Calculated properties

Crystal	Space group	Functional	m$_h$* (2° from a*) [m0]	m$_h$* along b [m0]	m$_h$ at 2° to [001] [m0]
Rb$_2$Ni$_2$PoO$_6$	C2/m, no. 12	r2SCAN+U	11	20	39